First-principles data

compound  symmetry  method  result  experimental value
As$_{4}$K$_{3}$NaPd$_{2}$  Pmmn  r2SCAN+rVV10  density 4.22 g/cc; E$_{hull}$ (compound itself excluded from the hull) -9 meV/atom; cohesive energy per atom 3.10 eV/atom  -
manganic oxide  Fdd2  r2SCAN+U  density 5.18 g/cc  Mn2O3 (phase not stated): density = 4940 kg/m³